formula; space group; case; method; remark; result
VMoO5; -; 2D sheet, uniaxial strain εyy = +2%, y in-plane and ⊥ shortest lattice vector; PBEsol; -; theoretical band gap 0.00 eV
MgPb2S2Se; Immm; ε_biax = -1.2% in the (001) plane; revPBE; -; "energy relative to the unstrained cell 2.307 meV/atom; mean in-plane stress, positive in tension -1.191 GPa"
TiAl; P4/nmm; -1% uniaxial strain along [100]; r²SCAN; without LO-TO splitting; highest zone-center phonon frequency 292 cm-1
HgCdS2; P3m1; -; PBE+D3(BJ); -; theoretical smallest direct gap 0.244 eV